According to scalar-relativistic r2SCAN, a neutral N atom interacting with a neutral Pt atom in vacuum (lowest electronic state found, classical scattering, repulsive part of the potential, Pt projectile on a stationary N target, lab-frame energy) (remark: not checked against measurements) has a nuclear stopping cross section (at 1493 eV) of 503 eV Å², a nuclear stopping cross section (at 4478 eV) of 951 eV Å², a nuclear stopping cross section (at 14928 eV) of 1670 eV Å² and a nuclear stopping cross section (at 44783 eV) of 2390 eV Å².